1. reaction Ru(Me-amd)2(CO)2* + O* → Ru(Me-amd)(CO)2* + CH3NC(CH3)(O)NCH3* on Ru(0001), Me-amd: N,N'-dimethylacetamidinate: optB88-vdW//rev-vdW-DF2 (remark: this method puts whole depositions too far uphill) reaction energy (each species adsorbed separately) -0.41 eV
2. CC(O)O* dissociation into CO2* and C* on Mo(110): optB88-vdW//rev-vdW-DF2 (remark: not checked against measurements) reaction energy (each species adsorbed separately) -0.47 eV